thallium plutonium titanium sulfide Tl2Pu2TiS6 (C2/m, No. 12); r2SCAN+rVV10; mh* (∥ a) 0.32 m0; hole effective mass along [010] 1.3 m0; hole effective mass perpendicular to the ab plane 34 m0
potassium thallium niobium oxide KTl2NbO4 (Pmn21, No. 31); r2SCAN+rVV10; mh* (∥ a) 1.2 m0; c-axis hole effective mass 2.5 m0
(NH4)2InF5 (C2/c); r2SCAN+rVV10; hole effective mass at 6 degrees from the crystallographic a direction 4.5 m0; hole effective mass along [010] 6.3 m0; mh at 6° to the (001) plane normal 10 m0
Ca3Sb2Te2S4 (R-3m, No. 166); r2SCAN+rVV10; effective mass of holes in the a–b plane 1.5 m0; c-axis hole effective mass 1.4 m0
lithium mercury zirconium fluoride Li2HgZrF8 (I-4, No. 82); r2SCAN meta-GGA; effective mass of holes in the a–b plane 16 m0; c-axis hole effective mass 41 m0
Cs3RbAu2Bi2 intermetallic (Pm, No. 6); r2SCAN+rVV10; hole effective mass at 15 degrees from the crystallographic a direction 1.1 m0; hole effective mass along [010] 2.5 m0; mh at 15° to the (001) plane normal 2.6 m0
barium scandium indium selenide Ba2ScInSe5 (Cmc21, No. 36); r2SCAN+rVV10; hole effective mass along [010] 0.70 m0; c-axis hole effective mass 2.1 m0; mh* (∥ a) 2.8 m0
Li6Br5Cl (C2/m, No. 12); r2SCAN meta-GGA; mh* (12° from a*) 1.1 m0; hole effective mass along [010] 2.1 m0; hole effective mass at 12° from the c axis 2.4 m0
calcium copper phosphide Ca4CuP3 (P63/mmc, No. 194); r2SCAN meta-GGA; effective mass of holes in the a–b plane 0.32 m0
NbHTeS (R3m, No. 160); r2SCAN+rVV10; effective mass of holes in the a–b plane 0.61 m0; c-axis hole effective mass 0.89 m0
BaAl2Ge2O8 (P21/c, No. 14); r2SCAN meta-GGA; c-axis hole effective mass 11 m0; hole effective mass along [010] 24 m0; mh* (∥ a) 28 m0
C6H12Br2N4NiO2 (P21/c); r2SCAN+rVV10; hole effective mass along [010] 12 m0
Ba3B6O11F2 (P21, No. 4); r2SCAN meta-GGA; hole effective mass along [010] 14 m0; mh* (∥ a) 15 m0
magnesium zinc molybdenum nitride Mg2ZnMoN4 (I-42m, No. 121); r2SCAN meta-GGA; effective mass of holes in the a–b plane 1.2 m0; c-axis hole effective mass 1.8 m0
barium gallium nitride Ba3Ga2N4 (Pnna, No. 52); r2SCAN meta-GGA; c-axis hole effective mass 1.9 m0; mh* (∥ a) 2.9 m0; hole effective mass along [010] 5.3 m0
cesium neptunium selenide Cs3NpSe4 (Cmmm, No. 65); r2SCAN+rVV10; hole effective mass along [010] 0.85 m0; c-axis hole effective mass 1.4 m0; mh* (∥ a) 1.9 m0
AgAuCl4 (C2/c); r2SCAN+rVV10; hole effective mass along [010] 1.2 m0; mh at 10° to the (001) plane normal 1.6 m0; hole effective mass at 10 degrees from the crystallographic a direction 3.9 m0
silver mercury tin selenide Ag4Hg3Sn2Se9 (P1, No. 1); r2SCAN+rVV10; effective mass of holes at 14° to the b-axis 0.47 m0; m*h (17° off [11−1]) 2.0 m0; m*h (13° off [111]) 3.6 m0
rubidium strontium cadmium chloride Rb3SrCd2Cl9 (P-3m1, No. 164); r2SCAN+rVV10; effective mass of holes in the a–b plane 1.1 m0; c-axis hole effective mass 1.7 m0
Ag3CuS2 (I41/a); r2SCAN meta-GGA; effective mass of holes in the a–b plane 1.2 m0; c-axis hole effective mass 1.4 m0
manganese scandium selenide MnScSe3 (C2/m, No. 12); r2SCAN meta-GGA; hole effective mass at 4° from the c axis 0.36 m0; hole effective mass along [010] 0.70 m0; mh* (4° from a*) 1.0 m0
thallium silver iron chloride TlAgFeCl5 (C2/c, No. 15); r2SCAN+U+rVV10; c-axis hole effective mass 1.1 m0; hole effective mass along [010] 11 m0; effective hole mass mh along the reciprocal axis a* 22 m0
cesium chloride CsCl5 (C2/m, No. 12); r2SCAN+rVV10; effective mass of holes in the [10−1] direction 1.3 m0; m*h (17° off [101]) 1.9 m0; hole effective mass along [010] 7.1 m0
strontium copper neptunium oxide Sr2CuNpO6 (C2/m, No. 12); r2SCAN meta-GGA; hole effective mass along [010] 1.3 m0; c-axis hole effective mass 1.8 m0